Calculated properties

Compound & Case & Theory & Remark & Bulk energy of the parent phase with respect to monoclinic P21/c bulk [meV per cation] \\
\hline
Pca2_1 Hf0.5Zr0.5O2 (111) slab in vacuum (5 cation layers) & polar along c, Hf and Zr ordered in alternate layers, positive face carrying 2 extra OH⁻ and negative face 2 extra H⁺ per 45 Å² & LDA on r²SCAN+rVV10 geometries & not checked against measurements & 43.3 \\